First-principles data

## hexagonal rhenium monocarbide (ReC) [P-6m2]
GGA-PBE results
spin polarisation of the current, negative for the minority spin: 0.0 %

## hexagonal ScCuSn [P6$_3$mc]
r²SCAN results
spin polarisation of the current, negative for the minority spin: 0.0 %
lowest plasma frequency of any direction: 1.37 eV
highest plasma frequency of any direction: 2.22 eV
resistivity times mean free path: 60.8 10⁻¹⁶ Ω m²
resistivity times mean free path, along the best axis: 49.8 10⁻¹⁶ Ω m²
resistivity times mean free path, along the worst axis: 109.4 10⁻¹⁶ Ω m²

## cubic Fe$_3$Pd [Fm-3m]
GGA-PBE results
spin polarisation of the current, negative for the minority spin: 64 %
excess of the majority spin's squared plasma frequency over the minority's: 18.0 eV²

## orthorhombic LuCoC$_2$ [Amm2]
r2SCAN+rVV10 results
spin polarisation of the current, negative for the minority spin: 0.0 %
root-mean-square Fermi velocity: 2.75 10⁵ m/s
lowest plasma frequency of any direction: 2.09 eV
resistivity times mean free path: 20.9 10⁻¹⁶ Ω m²
resistivity times mean free path, along the best axis: 13.4 10⁻¹⁶ Ω m²
resistivity times mean free path, along the worst axis: 32.0 10⁻¹⁶ Ω m²

## cubic perovskite NaMoO$_3$
r²SCAN results
spin polarisation of the current, negative for the minority spin: 5 %
lowest plasma frequency of any direction: 5.21 eV
highest plasma frequency of any direction: 5.21 eV
resistivity times mean free path: 13.7 10⁻¹⁶ Ω m²
resistivity times mean free path, along the best axis: 13.7 10⁻¹⁶ Ω m²
resistivity times mean free path, along the worst axis: 13.7 10⁻¹⁶ Ω m²

## hexagonal manganese phosphide (MnP) [P6$_3$/mmc]
r²SCAN results
spin polarisation of the current, negative for the minority spin: 0.0 %
lowest plasma frequency of any direction: 2.79 eV
highest plasma frequency of any direction: 2.93 eV
resistivity times mean free path: 19.6 10⁻¹⁶ Ω m²
resistivity times mean free path, along the best axis: 17.6 10⁻¹⁶ Ω m²
resistivity times mean free path, along the worst axis: 20.7 10⁻¹⁶ Ω m²

## tetragonal Mn$_3$AgAu [P4/nmm]
r²SCAN results
spin polarisation of the current, negative for the minority spin: 0.0 %
lowest plasma frequency of any direction: 1.54 eV
highest plasma frequency of any direction: 5.03 eV
resistivity times mean free path: 17.4 10⁻¹⁶ Ω m²
resistivity times mean free path, along the best axis: 12.2 10⁻¹⁶ Ω m²
resistivity times mean free path, along the worst axis: 130.8 10⁻¹⁶ Ω m²

## Sc4B3C [Cmcm]
r²SCAN results
spin polarisation of the current, negative for the minority spin: 5 %
lowest plasma frequency of any direction: 0.27 eV
highest plasma frequency of any direction: 3.61 eV
resistivity times mean free path: 26.1 10⁻¹⁶ Ω m²
resistivity times mean free path, along the best axis: 15.3 10⁻¹⁶ Ω m²
root-mean-square Fermi velocity: 3.82 10⁵ m/s

## orthorhombic La$_3$GeN [Pnma]
r²SCAN results
spin polarisation of the current, negative for the minority spin: 21 %
lowest plasma frequency of any direction: 1.47 eV
highest plasma frequency of any direction: 2.38 eV
resistivity times mean free path: 36.3 10⁻¹⁶ Ω m²
resistivity times mean free path, along the best axis: 23.1 10⁻¹⁶ Ω m²
resistivity times mean free path, along the worst axis: 52.5 10⁻¹⁶ Ω m²

## Zr5RuSn2 [I4/mcm]
r2SCAN+rVV10 results
spin polarisation of the current, negative for the minority spin: 11 %
root-mean-square Fermi velocity: 2.36 10⁵ m/s
lowest plasma frequency of any direction: 1.93 eV
resistivity times mean free path: 22.3 10⁻¹⁶ Ω m²
resistivity times mean free path, along the best axis: 14.4 10⁻¹⁶ Ω m²
resistivity times mean free path, along the worst axis: 30.8 10⁻¹⁶ Ω m²

## rhombohedral Pb$_4$Ta$_5$Te$_2$Se$_8$ [R3m]
r2SCAN+rVV10 results
spin polarisation of the current, negative for the minority spin: 0.0 %
root-mean-square Fermi velocity: 4.75 10⁵ m/s
lowest plasma frequency of any direction: 1.15 eV
resistivity times mean free path: 22.0 10⁻¹⁶ Ω m²
resistivity times mean free path, along the best axis: 15.5 10⁻¹⁶ Ω m²
resistivity times mean free path, along the worst axis: 134.1 10⁻¹⁶ Ω m²

## monoclinic NbWO$_2$Cl$_4$ [C2/m]
r2SCAN+rVV10 results
spin polarisation of the current, negative for the minority spin: 0.0 %
root-mean-square Fermi velocity: 4.28 10⁵ m/s
lowest plasma frequency of any direction: 0.23 eV
resistivity times mean free path: 41.1 10⁻¹⁶ Ω m²
resistivity times mean free path, along the best axis: 14.1 10⁻¹⁶ Ω m²
highest plasma frequency: 4.38 eV

## hexagonal Ti$_2$Ni$_3$Pd$_3$ [P6$_3$/mmc]
r²SCAN results
spin polarisation of the current, negative for the minority spin: 0.0 %
lowest plasma frequency of any direction: 1.91 eV
highest plasma frequency of any direction: 1.98 eV
resistivity times mean free path: 50.0 10⁻¹⁶ Ω m²
resistivity times mean free path, along the best axis: 37.5 10⁻¹⁶ Ω m²
resistivity times mean free path, along the worst axis: 60.0 10⁻¹⁶ Ω m²

## Sr4Pt4GeP3 [P21]
r²SCAN results
spin polarisation of the current, negative for the minority spin: 0.0 %

## monoclinic Sr$_3$Ge$_2$N$_2$ [P2$_1$/m]
r2SCAN+rVV10 results
spin polarisation of the current, negative for the minority spin: 0.0 %
root-mean-square Fermi velocity: 5.46 10⁵ m/s
lowest plasma frequency of any direction: 0.51 eV
resistivity times mean free path: 50.4 10⁻¹⁶ Ω m²
resistivity times mean free path, along the best axis: 17.5 10⁻¹⁶ Ω m²
highest plasma frequency: 3.91 eV

## tetragonal NaAlGe [P4/nmm]
r2SCAN+rVV10 results
spin polarisation of the current, negative for the minority spin: 0.0 %
root-mean-square Fermi velocity: 3.70 10⁵ m/s
lowest plasma frequency of any direction: 0.31 eV
resistivity times mean free path: 114.2 10⁻¹⁶ Ω m²
resistivity times mean free path, along the best axis: 79.5 10⁻¹⁶ Ω m²
resistivity times mean free path, along the worst axis: 910.2 10⁻¹⁶ Ω m²

## tetragonal CaNi$_2$Si$_2$ [I4/mmm]
r²SCAN results
spin polarisation of the current, negative for the minority spin: 0.0 %

## orthorhombic ScZn$_{10}$Al$_2$ [Immm]
r2SCAN+rVV10 results
spin polarisation of the current, negative for the minority spin: 0.0 %
root-mean-square Fermi velocity: 7.87 10⁵ m/s
lowest plasma frequency of any direction: 4.56 eV
resistivity times mean free path: 16.6 10⁻¹⁶ Ω m²
resistivity times mean free path, along the best axis: 13.3 10⁻¹⁶ Ω m²
resistivity times mean free path, along the worst axis: 19.4 10⁻¹⁶ Ω m²

## rhombohedral ordered CuSe$_{0.25}$S$_{0.75}$ [R-3m]
r2SCAN+rVV10 results
spin polarisation of the current, negative for the minority spin: 0.0 %
root-mean-square Fermi velocity: 5.20 10⁵ m/s
lowest plasma frequency of any direction: 1.39 eV
resistivity times mean free path: 17.8 10⁻¹⁶ Ω m²
resistivity times mean free path, along the best axis: 12.5 10⁻¹⁶ Ω m²
resistivity times mean free path, along the worst axis: 127.8 10⁻¹⁶ Ω m²

## monoclinic Ho$_2$CuSb$_4$ [C2/m]
r2SCAN+rVV10 results
spin polarisation of the current, negative for the minority spin: 0.0 %
root-mean-square Fermi velocity: 8.03 10⁵ m/s
lowest plasma frequency of any direction: 1.27 eV
resistivity times mean free path: 25.5 10⁻¹⁶ Ω m²
resistivity times mean free path, along the best axis: 17.1 10⁻¹⁶ Ω m²
resistivity times mean free path, along the worst axis: 170.7 10⁻¹⁶ Ω m²

## hexagonal Ca$_2$Y$_3$Ge$_3$ [P6$_3$/mcm]
r²SCAN results
spin polarisation of the current, negative for the minority spin: 35 %
lowest plasma frequency of any direction: 0.99 eV
highest plasma frequency of any direction: 1.03 eV
resistivity times mean free path: 177.8 10⁻¹⁶ Ω m²
resistivity times mean free path, along the best axis: 174.7 10⁻¹⁶ Ω m²
resistivity times mean free path, along the worst axis: 184.2 10⁻¹⁶ Ω m²

## rhombohedral dicalcium nitride (Ca$_2$N) [R-3m]
r2SCAN+rVV10 results
spin polarisation of the current, negative for the minority spin: 0.0 %
root-mean-square Fermi velocity: 5.20 10⁵ m/s
lowest plasma frequency of any direction: 0.90 eV
resistivity times mean free path: 32.2 10⁻¹⁶ Ω m²
resistivity times mean free path, along the best axis: 22.2 10⁻¹⁶ Ω m²
resistivity times mean free path, along the worst axis: 310.8 10⁻¹⁶ Ω m²

## YZnGe [P63/mmc]
r²SCAN results
spin polarisation of the current, negative for the minority spin: 0.0 %
lowest plasma frequency of any direction: 1.79 eV
highest plasma frequency of any direction: 2.94 eV
resistivity times mean free path: 41.3 10⁻¹⁶ Ω m²
resistivity times mean free path, along the best axis: 33.2 10⁻¹⁶ Ω m²
resistivity times mean free path, along the worst axis: 80.9 10⁻¹⁶ Ω m²

## orthorhombic Co$_2$TaTe$_2$ [Pnma]
r2SCAN+rVV10 results
spin polarisation of the current, negative for the minority spin: 0.0 %
root-mean-square Fermi velocity: 4.38 10⁵ m/s
lowest plasma frequency of any direction: 0.35 eV
resistivity times mean free path: 23.9 10⁻¹⁶ Ω m²
resistivity times mean free path, along the best axis: 12.7 10⁻¹⁶ Ω m²
highest plasma frequency of any direction: 4.65 eV